Computed values

Within LDA, a (100)-oriented Co2NiSi6 surface (I4/mmm) (7.5 Å film) is found to have a computed energy band gap of 0.00 eV.
Within MACE-MPA-0 (machine-learned potential), Al at the Ge position (Al_Ge) in orthorhombic NiGe (1 in 16) is found to have an energy of substitution of -0.41 eV.
Cd substituting for Ga (site 2 of 2) in Lu3GaO6 (R-3) (1 in 4) was studied in PBEsol, where its energy of substitution equals 4.27 eV.
Within LDA, a (110)-oriented rock-salt SrO surface (3.6 Å film) (remark: doubtful: it includes the strain energy of another functional's geometry) is found to have a surface formation energy of 1.06 J m-2.